formula; symmetry; theory; result
Ba2ScSnTe5 (barium scandium tin telluride); No. 36; r²SCAN+rVV10; "principal component of the electric field gradient at the scandium site 0.99 ×10²¹ V/m²; electric field gradient asymmetry η at the scandium nucleus 0.64; unsigned quadrupole coupling constant (QCC) of Sc 5.26 MHz; highest zero-field quadrupole resonance frequency of the Sc nuclei 1.08 MHz; principal component of the electric field gradient at the tin site 10.0 ×10²¹ V/m²; electric field gradient asymmetry η at the tin nucleus 0.87"
CsLaMgTe3; Cmcm; r²SCAN+rVV10; "principal component of the electric field gradient at the cesium site 1.43 ×10²¹ V/m²; electric field gradient asymmetry η at the cesium nucleus 0.21; unsigned quadrupole coupling constant (QCC) of Cs 0.118 MHz; highest zero-field quadrupole resonance frequency of the Cs nuclei 0.025 MHz; principal component of the electric field gradient at the lanthanum site 4.94 ×10²¹ V/m²; electric field gradient asymmetry η at the lanthanum nucleus 0.28"
Y2AsTe; P63/mmc; r²SCAN+rVV10; "principal component of the electric field gradient at the yttrium site -0.71 ×10²¹ V/m²; electric field gradient asymmetry η at the yttrium nucleus 0.00; principal component of the electric field gradient at the arsenic site 1.82 ×10²¹ V/m²; electric field gradient asymmetry η at the arsenic nucleus 0.00; unsigned quadrupole coupling constant (QCC) of As 13.7 MHz; highest zero-field quadrupole resonance frequency of the As nuclei 6.85 MHz"
KSiBO4; No. 159; DFT (r2SCAN); "principal component of the electric field gradient at the boron site 0.166 ×10²¹ V/m²; electric field gradient asymmetry η at the boron nucleus 0.00; unsigned quadrupole coupling constant (QCC) of B 0.163 MHz; highest zero-field quadrupole resonance frequency of the B nuclei 0.082 MHz"
Ag7Zn2InSb2; Cmmm; DFT (r2SCAN); "principal component of the electric field gradient at the zinc site -1.17 ×10²¹ V/m²; electric field gradient asymmetry η at the zinc nucleus 0.49; unsigned quadrupole coupling constant (QCC) of Zn 3.45 MHz; highest zero-field quadrupole resonance frequency of the Zn nuclei 0.993 MHz; principal component of the electric field gradient at the indium site 1.15 ×10²¹ V/m²; electric field gradient asymmetry η at the indium nucleus 0.55"
intermetallic MgHf4In5; No. 123; DFT (r2SCAN); principal component of the electric field gradient at the magnesium site 0.02 ×10²¹ V/m²
BaLaAgSi3; Fmmm; DFT (r2SCAN); "principal component of the electric field gradient at the barium site 5.95 ×10²¹ V/m²; electric field gradient asymmetry η at the barium nucleus 0.20; unsigned quadrupole coupling constant (QCC) of Ba 33.9 MHz; highest zero-field quadrupole resonance frequency of the Ba nuclei 17.1 MHz; principal component of the electric field gradient at the lanthanum site 1.43 ×10²¹ V/m²; electric field gradient asymmetry η at the lanthanum nucleus 0.14"
BaPd2BiSb; P21/m; r²SCAN+rVV10; "principal component of the electric field gradient at the barium site 2.67 ×10²¹ V/m²; electric field gradient asymmetry η at the barium nucleus 0.02; unsigned quadrupole coupling constant (QCC) of Ba 15.2 MHz; highest zero-field quadrupole resonance frequency of the Ba nuclei 7.61 MHz; principal component of the electric field gradient at the bismuth site -47.0 ×10²¹ V/m²; electric field gradient asymmetry η at the bismuth nucleus 0.08"
TlSnVBr6; P312; r²SCAN+U+rVV10; "principal component of the electric field gradient at the thallium site -3.13 ×10²¹ V/m²; electric field gradient asymmetry η at the thallium nucleus 0.00; principal component of the electric field gradient at the tin site 1.78 ×10²¹ V/m²; electric field gradient asymmetry η at the tin nucleus 0.00; principal component of the electric field gradient at the vanadium site 0.058 ×10²¹ V/m²; electric field gradient asymmetry η at the vanadium nucleus 0.00"
AlCrO2Cl2; No. 25; r²SCAN+U+rVV10; "principal component of the electric field gradient at the aluminum site 1.01 ×10²¹ V/m²; electric field gradient asymmetry η at the aluminum nucleus 0.60; unsigned quadrupole coupling constant (QCC) of Al 3.58 MHz; highest zero-field quadrupole resonance frequency of the Al nuclei 1.01 MHz; principal component of the electric field gradient at the chromium site -3.89 ×10²¹ V/m²; electric field gradient asymmetry η at the chromium nucleus 0.20"
Ac2MnSbS6; No. 14; DFT (r2SCAN); "principal component of the electric field gradient at the antimony site 5.87 ×10²¹ V/m²; electric field gradient asymmetry η at the antimony nucleus 0.42; unsigned quadrupole coupling constant (QCC) of Sb 77.1 MHz; highest zero-field quadrupole resonance frequency of the Sb nuclei 22.4 MHz"
InPTe4; No. 112; r²SCAN+rVV10; "principal component of the electric field gradient at the tellurium site 70.8 ×10²¹ V/m²; electric field gradient asymmetry η at the tellurium nucleus 0.60"
intermetallic YZrRh; No. 62; DFT (r2SCAN); "principal component of the electric field gradient at the yttrium site -2.87 ×10²¹ V/m²; electric field gradient asymmetry η at the yttrium nucleus 0.08; principal component of the electric field gradient at the zirconium site 4.45 ×10²¹ V/m²; electric field gradient asymmetry η at the zirconium nucleus 0.30; unsigned quadrupole coupling constant (QCC) of Zr 18.9 MHz; highest zero-field quadrupole resonance frequency of the Zr nuclei 5.58 MHz"
NiFe2(PO4)3; No. 167; r²SCAN+U; "principal component of the electric field gradient at the phosphorus site 1.24 ×10²¹ V/m²; electric field gradient asymmetry η at the phosphorus nucleus 0.11"
intermetallic Sc4Ni2RhGa; No. 166; DFT (r2SCAN); "principal component of the electric field gradient at the gallium site -0.80 ×10²¹ V/m²; electric field gradient asymmetry η at the gallium nucleus 0.00; unsigned quadrupole coupling constant (QCC) of Ga 3.29 MHz; highest zero-field quadrupole resonance frequency of the Ga nuclei 1.64 MHz"
intermetallic Y4ZrIr5; No. 123; DFT (r2SCAN); "principal component of the electric field gradient at the zirconium site 1.08 ×10²¹ V/m²; electric field gradient asymmetry η at the zirconium nucleus 0.00; unsigned quadrupole coupling constant (QCC) of Zr 4.58 MHz; highest zero-field quadrupole resonance frequency of the Zr nuclei 1.37 MHz"
intermetallic Hf2RhPt; No. 26; DFT (r2SCAN); "principal component of the electric field gradient at the rhodium site 5.36 ×10²¹ V/m²; electric field gradient asymmetry η at the rhodium nucleus 0.32"
PuVCl6 (plutonium vanadium chloride); No. 12; r²SCAN+U+rVV10; "principal component of the electric field gradient at the vanadium site 5.06 ×10²¹ V/m²; electric field gradient asymmetry η at the vanadium nucleus 0.38; unsigned quadrupole coupling constant (QCC) of V 6.36 MHz; highest zero-field quadrupole resonance frequency of the V nuclei 1.34 MHz"
CaBi2SnO8 (calcium bismuth tin oxide); No. 65; DFT (r2SCAN); "principal component of the electric field gradient at the calcium site 2.93 ×10²¹ V/m²; electric field gradient asymmetry η at the calcium nucleus 0.72; unsigned quadrupole coupling constant (QCC) of Ca 2.89 MHz; highest zero-field quadrupole resonance frequency of the Ca nuclei 0.584 MHz; principal component of the electric field gradient at the bismuth site 28.3 ×10²¹ V/m²; electric field gradient asymmetry η at the bismuth nucleus 0.64"
Mg2ZrAg; P4/mmm; DFT (r2SCAN); "principal component of the electric field gradient at the magnesium site -0.60 ×10²¹ V/m²; electric field gradient asymmetry η at the magnesium nucleus 0.03; unsigned quadrupole coupling constant (QCC) of Mg 2.90 MHz; highest zero-field quadrupole resonance frequency of the Mg nuclei 0.870 MHz; principal component of the electric field gradient at the zirconium site -1.04 ×10²¹ V/m²; electric field gradient asymmetry η at the zirconium nucleus 0.95"
rhombohedral La2NiMnO6; -; r²SCAN+U; "principal component of the electric field gradient at the lanthanum site 7.39 ×10²¹ V/m²; electric field gradient asymmetry η at the lanthanum nucleus 0.00; unsigned quadrupole coupling constant (QCC) of La 36.8 MHz; highest zero-field quadrupole resonance frequency of the La nuclei 7.89 MHz; principal component of the electric field gradient at the nickel site -0.091 ×10²¹ V/m²; electric field gradient asymmetry η at the nickel nucleus 0.00"
SrPt2O4; P-1; DFT (r2SCAN); "principal component of the electric field gradient at the strontium site 8.95 ×10²¹ V/m²; electric field gradient asymmetry η at the strontium nucleus 0.55; unsigned quadrupole coupling constant (QCC) of Sr 66.0 MHz; highest zero-field quadrupole resonance frequency of the Sr nuclei 10.7 MHz"
intermetallic VMn6Ga3; No. 11; DFT (r2SCAN); "principal component of the electric field gradient at the vanadium site 1.88 ×10²¹ V/m²; electric field gradient asymmetry η at the vanadium nucleus 0.24; unsigned quadrupole coupling constant (QCC) of V 2.36 MHz; highest zero-field quadrupole resonance frequency of the V nuclei 0.504 MHz"
Ba4MgGe2N6; No. 70; DFT (r2SCAN); "principal component of the electric field gradient at the magnesium site 4.76 ×10²¹ V/m²; electric field gradient asymmetry η at the magnesium nucleus 0.09; unsigned quadrupole coupling constant (QCC) of Mg 22.9 MHz; highest zero-field quadrupole resonance frequency of the Mg nuclei 6.86 MHz; principal component of the electric field gradient at the germanium site 7.97 ×10²¹ V/m²; electric field gradient asymmetry η at the germanium nucleus 0.43"